Task: estimate the r2SCAN result for In4GaAsSb4 in R-3m, rhombohedral (at 0.5 GPa).
Answer: electronic DOS in a window of about ±0.2 eV centered on the Fermi energy 0.579 states/eV per atom

Q: What does vdW-DF2 give for SbNbTe4 in P-6m2, hexagonal (-1.2% uniaxial strain along [1-100])?
A: The electronic DOS in a window of about ±0.2 eV centered on the Fermi energy is 0.894 states/eV per atom.

Q: What does PW91 give for fluorite-type SnO2 in Fm-3m, cubic (remark: doubtful)?
A: The electronic DOS in a window of about ±0.2 eV centered on the Fermi energy is 0.010 states/eV per atom.

Task: estimate the r2SCAN result for PdO2 in Fm-3m.
Answer: electronic DOS in a window of about ±0.2 eV centered on the Fermi energy 0.603 states/eV per atom and avg. Fermi velocity vF 4.033 10⁵ m/s